First-principles data

Cu3Au-type PtCu<sub>3</sub>, Ca incorporated on the Pt sublattice, 1/8 substitution
functional: vdW-DF-C09
N(E) within ~0.4 eV of E<sub>F</sub>: 0.355 states/eV per atom

Mg<sub>4</sub>Rh<sub>2</sub>AuCu [R-3m], neutral vacant Mg site (8-fold site), supercell size: 32 atoms
functional: DFT-r2SCAN
N(E) within ~0.4 eV of E<sub>F</sub>: 0.351 states/eV per atom

SrZn<sub>2</sub> [P6/mmm], In incorporated on the Zn sublattice, 1/24 substitution
functional: HSE12
N(E) within ~0.4 eV of E<sub>F</sub>: 0.565 states/eV per atom

V6CrMo3Al2 [I4mm]
functional: DFT-HSE06
N(E) within ~0.4 eV of E<sub>F</sub>: 0.523 states/eV per atom
ΔE<sub>mix</sub> vs. P4/mmm V<sub>3</sub>Cr<sub>2</sub>Al and P4/mmm V<sub>3</sub>Mo<sub>2</sub>Al: 19.86 meV per atom

Ag2GeSbS4 [Pmn21], N substituting for S (site 2 of 3), 1 in 16
functional: DFT-HSE06
remark: doubtful: the cells may differ in a second way, such as a distortion that only some of them made, so their differences needn't come from the stated change
N(E) within ~0.4 eV of E<sub>F</sub>: 0.106 states/eV per atom

Ni<sub>2</sub>Ag<sub>2</sub>Cu<sub>2</sub>Al<sub>9</sub> [P3m1], Mg incorporated on the Cu sublattice (site 2 of 2), 1/6 substitution
functional: DFT-r2SCAN
N(E) within ~0.4 eV of E<sub>F</sub>: 0.235 states/eV per atom

In<sub>6</sub>NPSb<sub>4</sub> [Pmm2]
functional: DFT-HSE06
N(E) within ~0.4 eV of E<sub>F</sub>: 0.061 states/eV per atom

ScZrFeGe2 [C2/m]
functional: DFT-PBEsol
N(E) within ~0.4 eV of E<sub>F</sub>: 0.736 states/eV per atom

Mg<sub>2</sub>Pd<sub>3</sub>Cu<sub>3</sub> [Pmmm]
functional: DFT-r2SCAN
N(E) within ~0.4 eV of E<sub>F</sub>: 0.237 states/eV per atom

CaPt<sub>2</sub>AlGe [P4/nmm], Pb incorporated on the Al sublattice, 25% Pb-doped
functional: DFT-HSE06
N(E) within ~0.4 eV of E<sub>F</sub>: 0.432 states/eV per atom

V6RhGa [Pm-3], Au substituting for Rh, 1 in 4
functional: DFT-r2SCAN
N(E) within ~0.4 eV of E<sub>F</sub>: 1.085 states/eV per atom

Zr<sub>6</sub>InAl [Pm-3], Ga incorporated on the Al sublattice, 1/4 substitution
functional: r²SCAN+D3(BJ)-ATM+SOC
N(E) within ~0.4 eV of E<sub>F</sub>: 1.046 states/eV per atom

NiAsS [P213]
functional: HISS
N(E) within ~0.4 eV of E<sub>F</sub>: 0.383 states/eV per atom

Hf<sub>3</sub>TaRu<sub>4</sub> [P4/mmm], Zr incorporated on the Hf sublattice (site 2 of 2), 1/12 substitution
functional: r²SCAN+rVV10
N(E) within ~0.4 eV of E<sub>F</sub>: 0.570 states/eV per atom

Zr<sub>2</sub>Ir<sub>2</sub>CoNiAl<sub>2</sub> [P-4m2], neutral vacant Co site, supercell size: 32 atoms
functional: DFT-PBEsol
N(E) within ~0.4 eV of E<sub>F</sub>: 0.512 states/eV per atom
spin polarization P close to the Fermi level: 7.97 %
highest spin moment of any atom: 1.041 μ_B

TiAu<sub>2</sub> [I4/mmm]
functional: optB88-vdW
N(E) within ~0.4 eV of E<sub>F</sub>: 0.691 states/eV per atom
spin polarization P close to the Fermi level: 28.31 %
highest spin moment of any atom: 0.373 μ_B

HfZr<sub>4</sub>NbN<sub>6</sub> [P3m1], C incorporated on the N sublattice (site 5 of 6), 1/18 substitution
functional: DFT-HSE06
N(E) within ~0.4 eV of E<sub>F</sub>: 0.264 states/eV per atom

Pd<sub>2</sub>Ag<sub>5</sub> [C2/m], Pb incorporated on the Ag sublattice (site 1 of 3), 1/20 substitution
functional: MS0
N(E) within ~0.4 eV of E<sub>F</sub>: 0.309 states/eV per atom

ZrMo3S6Te2 [P3m1], neutral Mo-on-Te antisite (site 1 of 2), 36-atom cell
functional: r²SCAN+rVV10
N(E) within ~0.4 eV of E<sub>F</sub>: 0.366 states/eV per atom

Y3Au2Al3 [P31m], Pd substituting for Au, 1 in 6
functional: HSE12s
N(E) within ~0.4 eV of E<sub>F</sub>: 0.510 states/eV per atom

Mg2Rh [I4/mcm], Li substituting for Mg, 1 in 16
functional: mTASK
N(E) within ~0.4 eV of E<sub>F</sub>: 0.377 states/eV per atom

Ga<sub>3</sub>Al<sub>2</sub>P<sub>3</sub>Sb<sub>2</sub> [R3m], Ge incorporated on the Al sublattice (next to 4 P), 25% Ge-doped
functional: r²SCAN+D3(BJ)+SOC
N(E) within ~0.4 eV of E<sub>F</sub>: 0.081 states/eV per atom

PtAuGa<sub>2</sub> [P-3m1], Si incorporated on the Ga sublattice, 16.7% Si-doped
functional: PBEsol+SOC
N(E) within ~0.4 eV of E<sub>F</sub>: 0.415 states/eV per atom

TiSi<sub>2</sub> (titanium disilicide) [P3<sub>2</sub>12], Bi incorporated on the Si sublattice, 1/18 substitution
functional: DFT-r2SCAN
N(E) within ~0.4 eV of E<sub>F</sub>: 0.368 states/eV per atom

TiNbV4 [F-43m], Ta substituting for Nb, 1 in 4
functional: r²SCAN+SOC
N(E) within ~0.4 eV of E<sub>F</sub>: 1.667 states/eV per atom

W<sub>2</sub>Sn<sub>2</sub>Te<sub>3</sub>S<sub>5</sub> [P1]
functional: BEEF-vdW
remark: doubtful: the cells may differ in a second way, such as a distortion that only some of them made, so their differences needn't come from the stated change
N(E) within ~0.4 eV of E<sub>F</sub>: 0.461 states/eV per atom

Mg<sub>3</sub>Ge<sub>2</sub> [P4<sub>3</sub>2<sub>1</sub>2], In incorporated on the Ge sublattice, 1/16 substitution
functional: r²SCAN-L
N(E) within ~0.4 eV of E<sub>F</sub>: 0.280 states/eV per atom

Sc2AsSe [P4/mmm]
functional: WC
N(E) within ~0.4 eV of E<sub>F</sub>: 0.396 states/eV per atom

Sc5Ga3 [C2/m], Hf substituting for Sc (site 3 of 4), 1 in 20
functional: DFT-r2SCAN
N(E) within ~0.4 eV of E<sub>F</sub>: 0.795 states/eV per atom

YCoRuGe<sub>2</sub> [I-4m2]
functional: mBEEF
N(E) within ~0.4 eV of E<sub>F</sub>: 0.421 states/eV per atom

Ca<sub>2</sub>Rh<sub>4</sub>InGa<sub>3</sub> [P-4m2], neutral Rh-on-Ga antisite defect (5-fold site), supercell size: 30 atoms
functional: DFT-HSE06
N(E) within ~0.4 eV of E<sub>F</sub>: 0.360 states/eV per atom

GaAlBi<sub>2</sub> [R3m]
functional: MS2
remark: doubtful: the k-mesh, or the interpolation on it, may be too coarse
N(E) within ~0.4 eV of E<sub>F</sub>: 0.096 states/eV per atom